Computed values

compound; space group; method; crystallographic density Dx [g cm⁻³]; mean nearest-neighbour (NN) spacing [Å]; lattice parameter a [Å]; c lattice constant [Å]; mean first-shell distance ⟨R⟩ for the Ag site [Å]
Ag5InGe; P4/mmm; r2SCAN meta-GGA; 9.148; 2.732; 4.344; 6.990; 2.970